DFT results

compound  symmetry  case  method  result
nickel monophosphide  #61  (001) face, no spin  DFT (r2SCAN)  surface energy γ 0.95 J m-2
NaCu2VO4  Pmn21  -  r²SCAN+U  calculated direct band gap 2.03 eV
Be4AlAsSe4  #82  -  DD-r²SCANH with spin-orbit coupling  difference between the lowest direct and fundamental band gaps (E_dir − E_g) in DD-r2SCANH 0.36 eV
KIrAs  #129  -  DFT (r2SCAN)  magnetization M 0.00 Bohr magnetons per atom
Y2Co2C3  #115  -  DFT (r2SCAN)  largest atomic magnetic moment 0.79 μB; net magnetization 0.00 T; abs(P(E_F)) 0.00 %; E(lowest non-FM order) − E(FM) -16 meV per magnetic atom
LiAlWSiN4  #160  -  DFT (r2SCAN)  compression modulus 185 GPa
Ca4Ir6O19  #197  wavelength: 633, thickness: 10  DFT (r2SCAN)  total solar absorptance of a smooth, flat surface 65 %; T_vis (daylight, 10 nm thick film) 82 %; width of the hyperbolic energy window 0.00 eV; polarization contrast in reflectance at 633 nm 0 points; mean absorption cross section per unit volume of a small sphere in water at wavelengths from 400 to 700 nm 16.0 μm² per μm³; mean absorption cross section per unit volume of a small sphere in water at wavelengths from 700 to 1350 nm 19.6 μm² per μm³
Cu7TlS  #129  -  a learned potential, on a structure that the potential relaxed and DFT didn't  V_MLIP (MLIP-relaxed geometry, not DFT-relaxed) 14.27 Å³/atom; energy of formation ΔE_f from a machine-learned interatomic potential at the geometry optimized with that potential rather than DFT -0.075 eV atom⁻¹; MLIP energy above competing phases (MLIP-relaxed structure, no DFT relaxation) 30 meV per atom